Computed values

The (100) surface plane of gallium antimonide GaSb (space group I-4m2) (11.1 Å film) was studied in PBE, where its density of states within about 0.2 eV of the Fermi energy equals 0.348 states/eV per atom.
Within PBEsol, a (001) slab of Co-Pt compound CoPt (about 9 Å thick ({311} on the underlying cubic axes), with Ni for the outermost Pt) is found to have a density of states within about 0.2 eV of the Fermi energy of 1.350 states/eV per atom, a spin polarisation near the Fermi level of -73.15 % and a maximum site-projected spin moment of 1.846 Bohr magnetons.
Within AM05, the C1 Si1 (100) surface (space group Ama2) (4.3 Å film) is found to have a density of states within about 0.2 eV of the Fermi energy of 0.249 states/eV per atom.
Within PBE, the alpha-Pt₂Si (100) surface (11.9 Å film) is found to have a density of states within about 0.2 eV of the Fermi energy of 0.394 states/eV per atom.